First-principles data

compound, case, theory, remark, zero-point energy correction to the pre-reaction complex energy (relative to the free gas and the empty glass) [eV]
a-La2Hf2O7, "reaction La-O + H2O → La-OH + H-O of one molecule with one La-O bond, one scissile bond of 2.42 Å picked for a low-energy TS, attacked La centre bearing 6 O, departing O bearing 1 Hf and 2 La at 104° and 131° to the scissile bond", r²SCAN+rVV10, a learned potential made the glass; other bonds change too; the energy may include a settling of the glass, 0.11
amorphous Al3O3N, "reaction Al-O + H2 → Al-H + H-O of one molecule with one Al-O bond, at one 1.74 Å bond picked for a low transition state, with the attacked Al bonded to 3 O and 1 N, and the leaving O to 3 Al at angles of 117° and 126° to the bond", r²SCAN+rVV10, a learned potential made the glass, 0.17
a-GeO2, "reaction Ge-O + CH3OH → Ge-OCH3 + H-O of one molecule with one Ge-O bond, single site chosen for a low-energy product: bond length 1.77 Å, Ge under attack with 4 O neighbors, departing O with 2 Ge neighbors and a bond angle of 111°", r²SCAN+rVV10, a learned potential made the glass; other bonds change too, 0.08
a-La2Si2O7, "reaction La-O + H2S → La-SH + H-O of one molecule with one La-O bond, one scissile bond of 2.41 Å picked for a low-energy TS, attacked La centre bearing 7 O, departing O bearing 1 Si and 2 La at 97° and 121° to the scissile bond", r²SCAN+rVV10, a learned potential made the glass; other bonds change too, 0.08
amorphous WO3, "reaction W-O + HCl → W-Cl + H-O of one molecule with one W-O bond, at one 1.69 Å bond picked as typical, with the attacked W bonded to 5 O, and the leaving O to 1 W", r²SCAN+rVV10, "a learned potential made the glass; its cells are open ones, with large voids", 0.06